Calculations on orthorhombic BaNb6O16 [Amm2] with r²SCANh yield a cell volume per atom of 13.1 Å³ per atom.